{"compound": "bond cleavage in Ta(NH)Cl4* yielding Ta(NH)Cl3* + Cl* on ε-TaN(10-11) terminated by N atoms", "method": "RPBE//rev-vdW-DF2", "remark": "this method puts whole depositions too far uphill; a bond is so stretched that an adsorbate may be little more than its pieces", "reaction energy with each species adsorbed separately [eV]": -1.51}
{"compound": "α-cristobalite SiO2(101) with 4.9 single Si-OH groups per nm²", "system": "reaction O-AlMe2* + O → O-AlMe(CH2)* + OH (hydrogen abstraction by a radical; following O-H* + AlMe3 → O-AlMe2* + CH4; the grafted Al is bonded to one O and one OH of the surface), 1.63 nm² supercell", "method": "RPBE//r2SCAN+rVV10", "remark": "not checked against measurements; its electronic state is in doubt", "pre-desorption reaction energy, from separated reactants to adsorbed products [eV]": -0.55, "desorption energy E_des (gaseous product) [eV]": 0.26}
{"compound": "SiHBr(ads) → SiBr(ads) + H(ads) on Si-terminated NbSi2(10-12)", "method": "optB88-vdW//rev-vdW-DF2", "remark": "not checked against measurements", "reaction energy with each species adsorbed separately [eV]": -0.45}
{"compound": "BHF2* dissociation to BHF* + F* at the (110) surface of molybdenum", "method": "RPBE//rev-vdW-DF2", "remark": "not checked against measurements", "reaction energy with each species adsorbed separately [eV]": -0.28}
{"compound": "the reaction C2H4* → CH2CH* + H* on Rh(111) precovered with 4.0 C per nm²", "system": "1.01 nm² cell", "method": "r2SCAN+rVV10//rev-vdW-DF2", "remark": "not checked against measurements; the slab's lower magnetic state isn't used", "reaction energy with each species adsorbed separately [eV]": 0.12}
{"compound": "Co(0001) with a terrace I coverage of 1.2 nm⁻²", "system": "etch step *Co + *I → CoI(g) (the Co is an adatom, and takes I from the terrace), 0.84 nm² supercell", "method": "r2SCAN+rVV10", "remark": "not checked against measurements", "reaction energy to the adsorbed products, before desorption [eV]": 0.02}
{"compound": "otherwise bare Ge(001)-(2×1)", "system": "reaction SiH2* → SiH* + H* (decomposition of an adsorbed fragment; the group's H moves to a surface Ge atom that is two bonds from its site) bridging the two atoms of one dimer (Ge and Sn), 2.56 nm² supercell", "method": "HSE06-D3(BJ)//r2SCAN+rVV10", "remark": "not checked against measurements; the surface rearranged as it relaxed", "E_rxn [eV]": 0.53}
{"compound": "CH3C(O)CHCCHC* dissociation to CH2C(O)CHCCHC* + H* at the (0001) surface of ruthenium", "method": "RPBE//rev-vdW-DF2", "remark": "not checked against measurements", "reaction energy with each species adsorbed separately [eV]": -0.10}
{"compound": "clean TiSi2(001) with the C54 structure", "system": "reaction Hf(NMe2)4 → Hf(NMe2)3* + NMe2* (Hf(NMe2)4 = tetrakis(dimethylamido)hafnium) at a full inhibitor layer of butylphosphonic acid (bound by BuPO3H2 → PC4H10O3* + H*; 3.8 per nm²), surface cell area 1.57 nm²", "method": "r2SCAN+rVV10", "remark": "not checked against measurements; other bonds change too; the slab has a lower form", "reaction energy to the adsorbed products, relative to the separated reactants [eV]": -1.44}
{"compound": "dissociation of adsorbed CH3C(C)CCH2 into adsorbed CH3CC and adsorbed CH2C on the Ru/Si-terminated (110) surface of CsCl-type RuSi", "method": "RPBE//rev-vdW-DF2", "remark": "not checked against measurements", "reaction energy with each species adsorbed separately [eV]": 0.43}
{"compound": "the reaction CH3NC(CH3)NCH* → CH3NC(CH3)NC* + H* on Al/Ni-terminated NiAl(110)", "method": "rev-vdW-DF2", "remark": "not checked against measurements", "reaction energy with each species adsorbed separately [eV]": 0.21}
{"compound": "amorphous Al2O3 with 7.2 OH per 100 Å² of surface", "system": "reaction Mo(CO)6 → Mo(CO)5* + CO at a full inhibitor layer of butylamine (bound by BuNH2 + OH* → C4H10N* + H2O; 3.6 per nm²), surface cell area 1.11 nm²", "method": "ωB97M-V//r2SCAN+rVV10", "remark": "not checked against measurements; one patch of a glass that a learned potential made; the separated products may be too high; the slab has a lower form", "energy of the separated products relative to the separated reactants [eV]": 0.54}
{"compound": "amorphous Si3N4 with 4.3×10¹⁴ cm⁻² NH2 and 4.3×10¹⁴ cm⁻² NH", "system": "reaction [C5H7O2]* + MoCp2H2 → H* + [C5H7O2]MoH(C5H5)2 (MoCp2H2 = bis(cyclopentadienyl)dihydridomolybdenum) at a full inhibitor layer of acetylacetone (enol) (bound by Hacac + NH2* → C5H7O2* + NH3; 3.4 per nm²), less one molecule per cell,, surface cell area 1.16 nm²", "method": "HSE06-D3(BJ)//r2SCAN+rVV10", "remark": "not checked against measurements; its edge-sharing tetrahedra may be unusually reactive; one patch of a glass that a learned potential made; the slab has a lower form", "reaction energy to the adsorbed products, relative to the separated reactants [eV]": 0.25}
{"compound": "CO2* dissociation to CO* + O* at the (211) surface of iridium", "method": "r2SCAN+rVV10//rev-vdW-DF2", "remark": "not checked against measurements", "reaction energy with each species adsorbed separately [eV]": -1.40}
{"compound": "SiBr2Cl* → SiBr2* + Cl* on the Si-terminated (10-11) surface of hexagonal MoSi2", "method": "RPBE//rev-vdW-DF2", "remark": "not checked against measurements; the surface itself rearranges", "reaction energy with each species adsorbed separately [eV]": -0.79}
{"compound": "cyclo[CH(SiH)CHCHCHCH](a) → Cp(a) + SiH(a) step on a NiSi(111) slab with mixed Ni–Si termination", "method": "r2SCAN+rVV10//rev-vdW-DF2", "remark": "not checked against measurements", "reaction energy with each species adsorbed separately [eV]": -1.15}
{"compound": "Si(100)-2×1:H, with a single H on every dimer atom", "system": "reaction Si-H* + MoO2Cl2 → Si-MoO2Cl* + HCl (with one of its O inserted into a bond of the surface), surface cell area 1.18 nm²", "method": "optB88-vdW//r2SCAN+rVV10", "remark": "not checked against measurements; a structure isn't fully relaxed; other bonds change too", "energy of the separated products relative to the separated reactants [eV]": 0.81, "desorption energy E_des of the gas-phase product [eV]": 0.49}
{"compound": "amorphous HfO2 with 6.7 OH per nm²", "system": "reaction [C4H9S]* + MoO2Cl2 → Cl* + [C4H9S]MoO2Cl at a full inhibitor layer of butanethiol (bound by BuSH + OH* → C4H9S* + H2O; 3.3 per nm²), less one molecule per cell,, 1.19 nm² cell", "method": "r2SCAN+rVV10", "remark": "not checked against measurements; one patch of a glass that a learned potential made", "reaction energy to the adsorbed products, relative to the separated reactants [eV]": -0.98, "energy of the separated products relative to the separated reactants [eV]": 0.10}
{"compound": "clean (001) face of ZrO2 in the monoclinic phase", "system": "etch step HBr(g) → Br (on 2 Zr) + H (on 1 O) (HBr splitting its H-Br bond, starting over Zr and O), cell area 1.07 nm²", "method": "r2SCAN+rVV10", "remark": "not checked against measurements; the surface is metastable, as it has a lower form", "relative energy of the product (separated reactants = 0) [eV]": -2.32}
{"compound": "the reaction Si3H8* → SiH3SiHSiH3* + H* on Si-terminated MnP-type RhSi(011) (axes b < a < c)", "method": "RPBE//rev-vdW-DF2", "remark": "not checked against measurements; an adsorbate has partly split", "reaction energy with each species adsorbed separately [eV]": -1.18}
{"compound": "AlCl2F(ads) → AlClF(ads) + Cl(ads) on CoAl(110) with mixed Al/Co termination", "method": "optB88-vdW//rev-vdW-DF2", "remark": "this method puts whole depositions too far uphill", "reaction energy with each species adsorbed separately [eV]": -0.16}
{"compound": "reaction Mo(N(CH3)2)2* + H* → Mo(N(CH3)2)* + HN(CH3)2* on Si-terminated Mo3Si(110)", "method": "r2SCAN+rVV10//rev-vdW-DF2", "remark": "this method puts whole depositions too far uphill", "reaction energy with each species adsorbed separately [eV]": 0.13}
{"compound": "model native oxide of W: a-WO3, 4.1 OH nm⁻²", "system": "reaction O-H* + Ru(tmm)(CO)3 → O-Ru(CO)3(tmm·H)* (Ru(tmm)(CO)3 = tricarbonyl(trimethylenemethane)ruthenium) at a full inhibitor layer of trimethoxy(propyl)silane (bound by Si(nPr)(OMe)3 + H* → SiC5H13O2* + CH4O; 2.0 per nm²), less one molecule per cell,, surface cell area 1.46 nm²", "method": "rev-vdW-DF2//r2SCAN+rVV10", "remark": "not checked against measurements; one patch of a glass that a learned potential made", "reaction energy to the adsorbed products, relative to the separated reactants [eV]": -0.35}
{"compound": "clean Cu(111)", "system": "reaction C2H3O2* → C2H3O* + O* at a full inhibitor layer of acetic acid (bound by AcOH → C2H3O2* + ½ H2; 6.7 per nm²), surface cell area 1.48 nm²", "method": "r2SCAN+rVV10", "remark": "this method missed its lab check on layers' densities and losses; the products may lie far above their lowest places", "ΔE_rxn to the adsorbed products [eV]": 2.23}
{"compound": "GaN(0001), with OH on three in four of the top Ga atoms and H2O on the rest", "system": "reaction OH* + aniline → NHPh* + H2O, 1.05 nm² cell", "method": "r2SCAN+rVV10", "remark": "not checked against measurements; other bonds change too; the polar slab has an unscreened field; the slab has a lower form", "reaction energy to the adsorbed products, relative to the separated reactants [eV]": -0.29, "energy of the separated products relative to the separated reactants [eV]": 0.49, "desorption energy E_des of the gas-phase product [eV]": 0.79}
{"compound": "a-SiCN:H with 39 at.% H (modeled as Si36N22C28H54)", "system": "reaction Si-CH3 + HBr → Si-Br + CH4 of one molecule with one Si-CH3 bond, scissile bond of 1.88 Å chosen to give a low-energy transition structure, attacked Si center bearing 1 N and 3 C, departing C bearing 3 H and 1 Si, angled 106°, 112° and 116° from that bond", "method": "PBE0-D3(BJ) on r2SCAN+rVV10 geometries", "remark": "the same calculation in r2SCAN+rVV10 missed its lab check on reaction energies; the glass is a bond-switching model", "overall reaction energy from the separated molecule and glass to the reacted glass and gaseous by-product (negative if exothermic) [eV]": -1.16}
{"compound": "CH3C(O)CHC(CH2)O* ⟶ CH3C(O)CHCCH2* + O* at the Si-terminated (011) facet of PtSi (lattice constants b < a < c)", "method": "r2SCAN+rVV10//rev-vdW-DF2", "remark": "not checked against measurements; the surface itself rearranges", "reaction energy with each species adsorbed separately [eV]": 0.13}
{"compound": "clean Si(001)-(2×1) with its surface layer replaced by Sb", "system": "reaction Si (adatom) + Sb (top layer) → Si (top layer) + Sb (adatom) (an adatom's exchange into the top layer), 2.36 nm² supercell", "method": "rev-vdW-DF2//r2SCAN+rVV10", "remark": "not checked against measurements", "E_rxn [eV]": -0.27, "reaction energy to the product at the most stable site found [eV]": -0.31}
{"compound": "the reaction TaHF4* → TaF4* + H* on Al-terminated Al3Ta(110)", "method": "optB88-vdW//rev-vdW-DF2", "remark": "this method puts whole depositions too far uphill", "reaction energy with each species adsorbed separately [eV]": 0.32}
{"compound": "a-SiCN:H with 21 at.% H (modeled as Si46N32C26H28)", "system": "reaction Si-N + NH3 → Si-NH2 + H-N of one molecule with one Si-N bond, single site selected for low ETS, d(Si–N) = 1.84 Å, attacked Si bonded to 1 N + 3 C, leaving N to 3 Si, ∠Si–N–Si = 84° and 132° from this bond", "method": "PBE0-D3(BJ) on r2SCAN+rVV10 geometries", "remark": "the same calculation in r2SCAN+rVV10 missed its lab check on reaction energies; the glass is a bond-switching model; this glass's gap and easiest reactions may be those of defects", "energy of the product minus that of the free molecule plus the empty glass [eV]": -1.10}
{"compound": "reaction MoCp(NH)* → Mo(Cp)* + NH* on Mo/N-terminated β-Mo2N(001)", "method": "r2SCAN+rVV10//rev-vdW-DF2", "remark": "this method puts whole depositions too far uphill", "reaction energy with each species adsorbed separately [eV]": 0.65}
{"compound": "decomposition SiH3I* → SiH3* + I* over Ni-terminated δ-Ni2Si(100), indexed with b < a < c", "method": "RPBE//rev-vdW-DF2", "remark": "not checked against measurements", "reaction energy with each species adsorbed separately [eV]": -0.80}